When an isolated slab with 6 metal-atom layers built from bulk P21/c Hf₀.₅Zr₀.₅O₂ in the (111) orientation (alternating Hf and Zr planes, bare slab, 2 Y replacing Hf plus 1 O vacancy per 49 Å² in-plane cell, dopants one cation layer below the surface) is calculated with PBEsol on r2SCAN+rVV10 geometries (remark: not checked against measurements), the solution energy E_sol with respect to C-type Y₂O₃ and monoclinic HfO₂ is 0.094 eV per Y and the vacuum-level offset of the doped film minus that of the undoped film (dopant-side face relative to the opposite face) is -0.73 eV.